SnGe2SiTe4S4 [P2] by SCAN+rVV10 (remark: doubtful: it includes the strain energy of another functional's geometry) -> energy of mixing from SnGe2SiTe8 and SnGe2SiS8 in the P-4 structure 24.21 meV/atom